Task: estimate the r²SCAN+rVV10 result for Br₂La₅O₅P₃Zn₃ [R-3m].
Answer: average volume per atom 20.2 Å^3/atom

Q: What does DFT-r2SCAN give for Hf₈N₁₂ScTi [Cm]?
A: The average volume per atom is 11.7 Å^3/atom.